DFT results

m-ZrO2, arsenic substitutional on zirconium (AsZr), charge 0, spin 1/2, about C1 symmetry, nucleus: Zr with 7 O at 2.04 to 2.27 Å, 3.68 Å from the atom with the most spin by DD-PBE0 on HSE06 geometries (remark: this charge is never the stable one) => ⁹¹Zr nuclear quadrupole coupling constant (NQCC) 24.6 MHz, local spin population from Voronoi analysis 0.008 electrons